{"formula": "BaCaZnP2", "sg": "Cmc21", "case": "(100) surface, 8.3 Å film", "xc": "PBEsol", "ionization potential (IP) [eV]": 3.52}
{"formula": "trigonal Al2B2P3As (11-20) surface", "sg": "P3m1, No. 156", "case": "3.5 Å thick", "xc": "PBEsol+D3", "ionization potential (IP) [eV]": 5.25}
{"formula": "rhombohedral Bi2Se2Te", "sg": "R3m, No. 160", "case": "ultrathin sheet, 2-layer", "xc": "r²SCAN+D3(BJ)", "remark": "doubtful", "ionization potential (IP) [eV]": 5.11}
{"formula": "tetragonal PuOF (100) surface", "sg": "P4/nmm, No. 129", "case": "9.8 Å thick", "xc": "r2SCAN", "ionization potential (IP) [eV]": 2.02}
{"formula": "trigonal Bi2ZnO6 (10-11) surface", "sg": "P-31m, No. 162", "case": "9.7 Å thick", "xc": "HSE06", "ionization potential (IP) [eV]": 8.44}
{"formula": "rhombohedral PrKS2 (11-20) surface", "sg": "R-3m, No. 166", "case": "4.1 Å thick", "xc": "MS0", "ionization potential (IP) [eV]": 4.35}
{"formula": "FrKI2", "sg": "R-3m", "case": "(10-10) surface, 9.0 Å film", "xc": "HISS+SOC", "ionization potential (IP) [eV]": 5.77}
{"formula": "hexagonal CdO (0001) surface", "sg": "P63/mmc, No. 194", "case": "7.1 Å thick", "xc": "HSE12", "remark": "doubtful: this k-mesh is coarse for a metal", "ionization potential (IP) [eV]": 6.19}
{"formula": "HgAs2", "sg": "P-3m1", "case": "(11-20) surface, 7.4 Å film", "xc": "optB88-vdW", "ionization potential (IP) [eV]": 4.58}
{"formula": "Ca2LuSbO6", "sg": "R-3", "case": "(11-20) surface, 8.6 Å film", "xc": "optPBE-vdW", "ionization potential (IP) [eV]": 5.99}
{"formula": "rhombohedral BiLaCa2O6 (11-20) surface", "sg": "R-3, No. 148", "case": "6.0 Å thick", "xc": "r2SCAN", "ionization potential (IP) [eV]": 5.81}
{"formula": "tetragonal VMo2O6 (001) surface", "sg": "P42/mnm, No. 136", "case": "4.2 Å thick", "xc": "AM05", "ionization potential (IP) [eV]": 4.68}
{"formula": "tetragonal AuAsO4 (100) surface", "sg": "I-4, No. 82", "case": "15.1 Å thick", "xc": "PBEsol+D3(BJ)", "ionization potential (IP) [eV]": 7.73}
{"formula": "orthorhombic Al4GaPSb4 (100) surface", "sg": "Imm2, No. 44", "case": "8.5 Å thick", "xc": "HISS", "ionization potential (IP) [eV]": 5.67}
{"formula": "orthorhombic Sr3SeTe2 (001) surface", "sg": "Immm, No. 71", "case": "13.8 Å thick", "xc": "r2SCAN", "ionization potential (IP) [eV]": 4.49}
{"formula": "trigonal BiCdKCl6 (11-20) surface", "sg": "P312, No. 149", "case": "13.8 Å thick", "xc": "PBEsol", "ionization potential (IP) [eV]": 7.17}